First-principles data

Formula; System; Functional; Remark; Result
CH3CH2I* → CH3CHI* + H* on Rh(111) already carrying 6.0 × 10¹⁴ Cl adatoms/cm²; supercell area of 1.01 nm²; harmonic transition-state theory on r2SCAN+rVV10//rev-vdW-DF2; "the same calculation in rev-vdW-DF2 missed its lab check on clean surfaces' barriers; any barrier to entering the layer is left out; the slab's lower magnetic state isn't used"; log10 of the reactive sticking probability at 300 °C, assuming no blocking by the layer -1.4
bond cleavage in N2H4* to yield NH2NH* and H* on Ir(211) with an acetylacetonate adlayer of 1.6 ligands nm⁻²; 1.82 nm² cell, acac: acetylacetonate; harmonic transition-state theory on RPBE//rev-vdW-DF2; "the layer has a lower arrangement that the search missed; the layer rearranges into a lower form than its reference; the search may have missed a lower arrangement of the layer; any barrier to entering the layer is left out"; log10 of the reactive sticking probability at 300 °C, assuming no blocking by the layer 0.0
the reaction Al(CH3)2Cl* → Al(CH3)Cl* + CH3* on Al-terminated θ-CuAl2(001) precovered with 2.2 Me-amd per nm²; 1.83 nm² cell, Me-amd: N,N'-dimethylacetamidinate; harmonic transition-state theory on RPBE//rev-vdW-DF2; "the layer has a lower arrangement that the search missed; the barrier may be too high, as the path starts above the reactants' lowest state; counts from the reactant's rearranged layer; the top may be too high, as its layer is in a higher form than the reactant's; may be too fast, as any rise to the separated fragments isn't counted"; log10 of the reactive sticking probability at 300 °C, assuming no blocking by the layer -17.5
reaction SiH3Cl* → SiH2Cl* + H* on Si-terminated PtSi(011) (axes b < a < c) precovered with 3.8 CH3 per nm²; supercell area of 1.58 nm²; harmonic transition-state theory on RPBE//rev-vdW-DF2; any barrier to entering the layer is left out; log10 of the reactive sticking probability at 300 °C, assuming no blocking by the layer -6.7
RuF5* → RuF4* + F* on Ru(0001) precovered with 4.9 C2H5/nm²; supercell area of 1.02 nm²; harmonic transition-state theory on r2SCAN+rVV10//rev-vdW-DF2; "the same calculation in rev-vdW-DF2 missed its lab check on clean surfaces' barriers; the layer has a lower arrangement that the search missed; the search may have missed a lower arrangement of the layer; any barrier to entering the layer is left out; may be too fast, as any rise to the separated fragments isn't counted; further bonds break past the saddle"; log10 of the reactive sticking probability at 300 °C, assuming no blocking by the layer 0.0
reaction MoHCp(CO)3* → MoHCp(CO)2* + CO* on Mo(110) precovered with 1.7 (Cp) per nm²; supercell area of 1.75 nm²; harmonic transition-state theory on RPBE//rev-vdW-DF2; "an earlier saddle may be higher; may be too fast, as any rise to the separated fragments isn't counted"; log10 of the reactive sticking probability at 300 °C, assuming no blocking by the layer 0.0
SiH3CH3* ⟶ SiH2CH3* + H* on a 10.1 nm⁻² F-precovered, Si-terminated RhSi(011) surface (MnP type, b < a < c); supercell area of 1.58 nm²; harmonic transition-state theory on RPBE//rev-vdW-DF2; "the layer has a lower arrangement that the search missed; the surface itself rearranges; counts from the reactant's rearranged layer; may include a further rebuilding of the surface; the barrier may be too low, as DFT didn't follow the whole path; any barrier to entering the layer is left out"; log10 of the reactive sticking probability at 300 °C, assuming no blocking by the layer -7.9
F loss from WOF4* to give WOF3* and F* on the Si-terminated (112) facet of tetragonal-phase WSi2 already carrying 5.6 I adatoms per nm²; supercell area of 1.24 nm²; harmonic transition-state theory on optB88-vdW//rev-vdW-DF2; "the same calculation in rev-vdW-DF2 missed its lab check on clean surfaces' barriers; the layer has a lower arrangement that the search missed; the surface itself rearranges; the layer rearranges into a higher form than its reference, and a lower one may exist; may include a further rebuilding of the surface; may be too fast, as any rise to the separated fragments isn't counted"; log10 of the reactive sticking probability at 300 °C, assuming no blocking by the layer -8.8
reaction Mo(C6H6)2* → Mo(cyclo[CCHCHCHCHCH])(C6H6)* + H* on Si-terminated tetragonal MoSi2(112) precovered with 4.8 H per nm²; supercell area of 1.65 nm²; harmonic transition-state theory on r2SCAN+rVV10//rev-vdW-DF2; "the same calculation in rev-vdW-DF2 missed its lab check on clean surfaces' barriers; the surface itself rearranges; any barrier to entering the layer is left out; may be too fast, as any rise to the separated fragments isn't counted"; log10 of the reactive sticking probability at 300 °C, assuming no blocking by the layer -4.9
reaction AlH3(N(CH3)3)* → AlH3* + N(CH3)3* on Al-terminated γ-TiAl(110) precovered with 19.0 Ti per nm²; supercell area of 1.37 nm²; harmonic transition-state theory on optB88-vdW//rev-vdW-DF2; "the same calculation in rev-vdW-DF2 missed its lab check on clean surfaces' barriers; the surface itself rearranges; the layer rearranges into a lower form than its reference; may be too fast, as any rise to the separated fragments isn't counted"; log10 of the reaction probability per gas-surface collision at 300 °C 0.0
HF* decomposition into F* and H* on the Si-terminated (111) surface of C54-structured TiSi2 precovered with 15.4 F atoms per nm²; supercell area of 1.36 nm²; harmonic transition-state theory on rev-vdW-DF2; "this method missed its lab check on clean surfaces' barriers; the layer has a lower arrangement that the search missed; the surface itself rearranges; counts from the reactant's rearranged layer; may include a further rebuilding of the surface"; log10 of the reactive sticking probability at 300 °C, assuming no blocking by the layer -4.0
surface reaction Al(CH3)2Cl* → Al(CH3)2* + Cl* over Al-terminated RuAl(100) with a preadsorbed Cl density of 5.6 per nm²; supercell area of 1.07 nm²; harmonic transition-state theory on optB88-vdW//rev-vdW-DF2; "the same calculation in rev-vdW-DF2 missed its lab check on clean surfaces' barriers; the search may have missed a lower arrangement of the layer; any barrier to entering the layer is left out; only an estimate, as no saddle converged; may be too fast, as any rise to the separated fragments isn't counted"; log10 of the reactive sticking probability at 300 °C, assuming no blocking by the layer -1.6
dissociation of adsorbed TaF5 into adsorbed TaF4 and F on the Cl-covered, Si-terminated TaSi2(10-12) surface (7.9 Cl nm⁻²); supercell area of 1.53 nm²; harmonic transition-state theory on r2SCAN+rVV10//rev-vdW-DF2; "the same calculation in rev-vdW-DF2 missed its lab check on clean surfaces' barriers; the surface itself rearranges; counts from the reactant's rearranged layer; the top may be too high, as its layer is in a higher form than the reactant's; may include a further rebuilding of the surface; may be too fast, as any rise to the separated fragments isn't counted"; log10 of the reactive sticking probability at 300 °C, assuming no blocking by the layer -16.1
reaction IrCl(CO)3* → Ir(CO)3* + Cl* on Si-terminated IrSi(011) (axes b < a < c) precovered with 7.6 Cl per nm²; supercell area of 1.57 nm²; harmonic transition-state theory on optB88-vdW//rev-vdW-DF2; "the same calculation in rev-vdW-DF2 missed its lab check on clean surfaces' barriers; the barrier may be far too high, as the path may not begin at the reactant's lowest pose; the layer rearranges into a higher form than its reference, and a lower one may exist; may be too fast, as any rise to the separated fragments isn't counted"; log10 of the reactive sticking probability at 300 °C, assuming no blocking by the layer -9.2
the reaction SiH2I2* → SiH2I* + I* on Si-terminated NbSi2(10-12) precovered with 16.3 F per nm²; 1.53 nm² cell; harmonic transition-state theory on RPBE//rev-vdW-DF2; "the layer has a lower arrangement that the search missed; the surface itself rearranges; the layer rearranges into a higher form than its reference, and a lower one may exist; may include a further rebuilding of the surface; only an estimate, as no saddle converged"; log10 of the reactive sticking probability at 300 °C, assuming no blocking by the layer -30.5
the reaction Ni(PF3)4* → Ni(PF3)3* + PF3* on Ni/Si-terminated NiSi(111) precovered with 3.9 I per nm²; 1.54 nm² cell; harmonic transition-state theory on RPBE//rev-vdW-DF2; may be too fast, as any rise to the separated fragments isn't counted; log10 of the reactive sticking probability at 300 °C, assuming no blocking by the layer -15.9
dissociation of adsorbed SiHCl3 into adsorbed SiCl3 and H on the Cl-covered, Si-terminated NiSi2(111) surface (8.7 Cl nm⁻²); supercell area of 1.15 nm²; harmonic transition-state theory on rev-vdW-DF2; "this method missed its lab check on clean surfaces' barriers; the barrier may be too high, as the path starts above the reactants' lowest state; the surface itself rearranges; the layer rearranges into a higher form than its reference, and a lower one may exist; may be too fast, as any rise to the separated fragments isn't counted"; log10 of the reactive sticking probability at 300 °C, assuming no blocking by the layer -23.3
reaction CoCp(CO)2* → Co(CO)2* + (Cp)* on Si-terminated CoSi2(111) precovered with 2.0 (Cp) per nm²; supercell area of 1.49 nm²; harmonic transition-state theory on RPBE//rev-vdW-DF2; "the layer rearranges into a higher form than its reference, and a lower one may exist; the search may have missed a lower arrangement of the layer; any barrier to entering the layer is left out; DFT didn't follow the whole path; may be too fast, as any rise to the separated fragments isn't counted"; log10 of the reactive sticking probability at 300 °C, assuming no blocking by the layer -19.0